Compound & Symmetry & System & Functional & Remark & Result \\
\hline
SrAu₃Sn₂(001) surface & C2/m, monoclinic & film 13.2 angstroms in thickness & r²SCAN & - & density of states within about 0.2 eV of the Fermi energy 0.308 states/eV per atom \\
HfAuAl(112̄0) surface & P6₃/mmc, hexagonal & film 8.9 angstroms in thickness & SCAN+rVV10 & - & density of states within about 0.2 eV of the Fermi energy 0.866 states/eV per atom \\
Sc₃HfPd₄ & R3̄m, rhombohedral & - & mTASK & - & density of states within about 0.2 eV of the Fermi energy 0.542 states/eV per atom \\
Ti₄Ru₅Al(101) surface & P4/mmm, tetragonal & film 11.9 angstroms in thickness & r2SCAN+SOC & - & density of states within about 0.2 eV of the Fermi energy 0.354 states/eV per atom \\
La4InGa3 & R-3m & (11-20) surface, 13.3 Å film & r²SCAN & doubtful: the cell's symmetry or starting geometry may have kept it from a lower structure & density of states within about 0.2 eV of the Fermi energy 0.725 states/eV per atom \\
TaW₆ & - & thin film exposing the (101̄0) face, ~10 Å slab cut parallel to the {541} planes of the cubic parent structure & HISS & - & density of states within about 0.2 eV of the Fermi energy 0.434 states/eV per atom \\
NiAl2 & I4/mmm & (100) surface, 10.0 Å film & mBEEF & - & density of states within about 0.2 eV of the Fermi energy 0.549 states/eV per atom \\
LaAuZn₂Ge(100) surface & I4mm, tetragonal & film 4.2 angstroms in thickness & AM05 & - & density of states within about 0.2 eV of the Fermi energy 0.708 states/eV per atom \\
CaScB₄(112̄0) surface & P6/mmm, hexagonal & film 4.8 angstroms in thickness & LDA & - & density of states within about 0.2 eV of the Fermi energy 0.831 states/eV per atom \\
Sc₃SiSe₂(001) surface & Immm, orthorhombic & film 11.5 angstroms in thickness & r²SCAN & - & density of states within about 0.2 eV of the Fermi energy 0.419 states/eV per atom \\
SrInN(100) surface & P4/nmm, tetragonal & film 7.7 angstroms in thickness & r2SCAN+D3(BJ)-ATM & doubtful & density of states within about 0.2 eV of the Fermi energy 0.186 states/eV per atom \\
La2SeSTe4 & Amm2 & sheet, 2 layers & LDA & - & density of states within about 0.2 eV of the Fermi energy 0.183 states/eV per atom \\
VMo(110) surface & Pm3̄m, cubic & film 10.7 angstroms in thickness & LDA (VWN) & - & density of states within about 0.2 eV of the Fermi energy 0.928 states/eV per atom \\
Mn2Ni4Zn3 & C2/m & (100) surface, 11.2 Å film & LDA & - & density of states within about 0.2 eV of the Fermi energy 0.547 states/eV per atom; spin polarisation in the vicinity of the Fermi level -2.58 %; maximum spin magnetic moment on a single atom 3.821 Bohr magnetons \\
ScAuAg & P4/mmm, tetragonal & - & r2SCAN+SOC & - & density of states within about 0.2 eV of the Fermi energy 0.327 states/eV per atom \\
TlCoCl3 & P63/mmc & - & PBEsol+SOC & - & density of states within about 0.2 eV of the Fermi energy 0.846 states/eV per atom; maximum spin magnetic moment on a single atom 2.448 Bohr magnetons; magnitude of the largest atomic orbital magnetic moment 0.251 Bohr magnetons \\